monoclinic hafnium oxide, barium-barium pair (Ba(Hf)–Ba(Hf)), charge 0, on the O site with 3 Hf at 2.04 to 2.14 Å, atom: Hf with 8 O at 2.03 to 2.64 Å, 2.6 Å from the defect by r2SCAN → Hf Bader charge q (ground state) 2.65 e, Bader charge difference Δq of Hf (defective minus pristine crystal) 0.00 e